Formula; Space group; System; Method; Remark; E_form [eV]
trigonal Hf4ZrSe6Te4; P3m1, no. 156; V_Te× center (site 3 of 4), 45-atom cell, from the pure elements; r2SCAN+D3(BJ); -; 2.68
triclinic SnZnO2; P-1, no. 2; V_Zn× center (site 1 of 2), 32-atom cell, from the pure elements; DFT-LDA; doubtful: it includes the strain energy of another functional's geometry; 2.47
Th3P4-type La3Te4; -; V_Te× center, 28-atom cell, Te-rich; SevenNet-0 (machine-learned potential); -; 2.40
tetragonal La2Ru3RhGe4; P-4m2, no. 115; V_La× center, 30-atom cell, from the pure elements; PET-OMat-S (machine-learned potential); -; 3.97
rhombohedral In3AlP4; R-3m, no. 166; Al_i× center, 32-atom cell, from the pure elements; HSE06 hybrid DFT; doubtful: it includes the strain energy of another functional's geometry; -0.55
rhombohedral BiAs3; R-3m, no. 166; V_As× center, 32-atom cell, As-rich; DFT-LDA; -; 1.02
tetragonal W2Ir9Pt; P4/mmm, no. 123; V_Ir× center (site 4 of 4), 48-atom cell, from the pure elements; GGA-PBEsol; -; 2.47
tetragonal K4W2OCl10; I4/mmm, no. 139; V_Cl× center (3-fold site), 34-atom cell, from the pure elements; r2SCAN+SOC; doubtful: it includes the strain energy of another functional's geometry; 2.93
triclinic Ta2Sn3SSe9; P1, no. 1; V_Se× center (site 1 of 9), 30-atom cell, from the pure elements; DFT-LDA; doubtful: it includes the strain energy of another functional's geometry; 2.07
skutterudite rhodium triphosphide; -; P_Rh× center, 32-atom cell, Rh-rich; GGA-PBEsol; -; 4.59
tetragonal Zr2AuAg; P4/mmm, no. 123; C_i× center, 32-atom cell, from the pure elements; r2SCAN meta-GGA; -; -0.58
defect stannite ZnGa2Se4; I-42m; neutral Ga vacancy, 35-atom cell, from the pure elements; GGA-PBEsol; doubtful; 4.05